| formula | symmetry | method | remark | result |
|---|---|---|---|---|
| Ag2GeTe3 | Cmc21 | DFT (r2SCAN) | - | maximum phonon frequency at Γ (simulation cell) 232.4 1/cm |
| CoW | No. 51 | MACE-MPA-0 (machine-learned potential) | - | maximum phonon frequency at Γ (simulation cell) 214.1 1/cm |
| ordered Hf0.5Ti0.5S3 | No. 6 | PET-OMat-S+D3(BJ) (machine-learned potential) | - | maximum phonon frequency at Γ (simulation cell) 548.4 1/cm; HfS3–TiS3 mixing energy (P21/m endmembers as reference) 14.31 meV per atom |
| Rh3V | No. 166 | MACE-MPA-0 (machine-learned potential) | - | maximum phonon frequency at Γ (simulation cell) 243.0 1/cm |
| Nb2YCs3O8 | No. 164 | SevenNet-l3i5 (machine-learned potential) | - | maximum phonon frequency at Γ (simulation cell) 860.1 1/cm |
| BiAgFr2Br5Cl | No. 107 | r2SCAN+D3(BJ)-ATM | - | maximum phonon frequency at Γ (simulation cell) 214.1 1/cm; Fr2AgBiCl6–Fr2AgBiBr6 mixing energy (Fm-3m endmembers as reference) 2.408 meV per atom |
| GaAlMgO4 | No. 74 | DFT (r2SCAN) | - | maximum phonon frequency at Γ (simulation cell) 733.4 1/cm; MgAl2O4–MgGa2O4 mixing energy (Fd-3m endmembers as reference) 7.347 meV per atom |
| SnSe | No. 11 | DFT (LDA) | doubtful | maximum phonon frequency at Γ (simulation cell) 168.9 1/cm |
| Rh2Zr2AsP | No. 115 | DFT-PBEsol | - | maximum phonon frequency at Γ (simulation cell) 294.2 1/cm; ZrRhAs–ZrRhP mixing energy (F-43m endmembers as reference) 4.482 meV per atom |
| K2CaCdBi2 | P-4m2 | HISS | - | maximum phonon frequency at Γ (simulation cell) 198.6 1/cm |
| B2Al2NAs2P | No. 1 | hybrid DFT (HSE06) | - | maximum phonon frequency at Γ (simulation cell) 830.4 1/cm; B2Al2NP3–B2Al2NAs3 mixing energy (C2 endmembers as reference) -8.839 meV per atom |
| Pd2CdCa2 | No. 12 | PET-OMAD-S (machine-learned potential) | - | maximum phonon frequency at Γ (simulation cell) 208.6 1/cm |
| Be4Se3O | P-43m | SevenNet-0 (machine-learned potential) | - | maximum phonon frequency at Γ (simulation cell) 597.5 1/cm; BeSe–BeO mixing energy (F-43m endmembers as reference) 270.0 meV per atom |
| vacancy-ordered double perovskite HfCs2Br6 | - | DFT (r2SCAN) | - | maximum phonon frequency at Γ (simulation cell) 199.8 1/cm |
| AlTe | I4/mcm | DFT-PBEsol | - | maximum phonon frequency at Γ (simulation cell) 329.1 1/cm |
| AlInZnSe2S2 | No. 5 | DFT-PBEsol | - | maximum phonon frequency at Γ (simulation cell) 432.6 1/cm; ZnInAlS4–ZnInAlSe4 mixing energy (I-4 endmembers as reference) 3.503 meV per atom |
| Al2Au2TiZr | No. 12 | PET-OMat-S (machine-learned potential) | - | maximum phonon frequency at Γ (simulation cell) 325.9 1/cm |
| SrCuO2 | Cmcm | SevenNet-0 (machine-learned potential) | - | maximum phonon frequency at Γ (simulation cell) 498.5 1/cm |
| Sn2Cs2Br2Cl3I | No. 38 | DFT (LDA) | - | maximum phonon frequency at Γ (simulation cell) 243.9 1/cm |
| Al4Cr | No. 229 | DFT (LDA) | - | maximum phonon frequency at Γ (simulation cell) 429.1 1/cm; G_Hill 73.02 GPa; isotropic Young's modulus in the Voigt–Reuss–Hill (VRH) scheme 175.2 GPa; elastic stiffness constant C11 210.5 GPa; elastic stiffness constant C12 40.64 GPa; elastic stiffness constant C44 66.01 GPa |
| InZnPTe | No. 160 | hybrid DFT (HSE06) | - | maximum phonon frequency at Γ (simulation cell) 337.9 1/cm |
| Cu2TeI5Br | P1 | r2SCAN+D3(BJ) | - | maximum phonon frequency at Γ (simulation cell) 200.2 1/cm; Cu2TeBr6–Cu2TeI6 mixing energy (R-3 endmembers as reference) 3.030 meV per atom |
| ZrCu2Ge2 | Fmmm | MACE-MPA-0 (machine-learned potential) | - | maximum phonon frequency at Γ (simulation cell) 296.6 1/cm |
| Sn4Ca4SrBa3 | No. 6 | hybrid DFT (HSE06) | - | maximum phonon frequency at Γ (simulation cell) 175.3 1/cm; BaCaSn–SrCaSn mixing energy (Pnma endmembers as reference) 2.397 meV per atom |